Formula  Symmetry  Case  Functional  Remark  Result
AgCoNi2  Imm2  -  DFT-PBEsol  -  mean density of states in a window of roughly ±0.2 eV centred on E_F 1.285 states/eV per atom; average v_F 2.094 10⁵ m/s; spin polarization P close to the Fermi level -74.61 %; maximum local spin moment 1.721 μB
Rb2SiH5F  I4mm  -  AM05  -  minimum optical phonon frequency ω_min at the Γ point (imaginary modes negative) 78.11 cm^-1
LiCaLuF6  P3  +1.6% uniaxial strain along [1-100], other dimensions held  DFT-r2SCAN  -  average nearest-neighbor distance ⟨d_NN⟩ 2.183 Å; smallest first-neighbour distance of lithium 2.109 Å; longest Li–neighbour distance in the first coordination sphere 2.252 Å
Nb3VO8F4  Pmm2  on the lattice of TaNb3O8F4  DFT-PBEsol  doubtful  directionally averaged hole effective mass (harmonic mean) 1.711 m₀
H6VO3F3  R3m  -  v2-sregTM  doubtful  CBM effective mass 8.37 m₀
RbScTe2  R-3m  -  DFT-r2SCAN  without LO-TO splitting  highest Γ-point phonon frequency 234 cm^-1
Sc2AlInS6  Cm  on the lattice of Sc2AlInSe6  HSE06+D3(BJ)  -  calculated electronic band gap 2.05 eV
K2Ag3Br5  C2/m  -  DFT-PBEsol  doubtful  directionally averaged hole effective mass (harmonic mean) 1.513 m₀
Sc4Pt3In  R-3m  -  DFT-HSE06  -  formation enthalpy -1.17 eV atom⁻¹
C4H6Cl10Sn4  P-1  -  DD-RSH-CAM  -  calculated minimum direct band gap 5.702 eV
RuCu3Al8  C222  -  MACE-MPA-0 (machine-learned potential)  -  minimum optical phonon frequency ω_min at the Γ point (imaginary modes negative) 73.40 cm^-1
ZrMo3S6Te2  P3m1  -  rMS-RPBEl  -  calculated electronic band gap 0.00 eV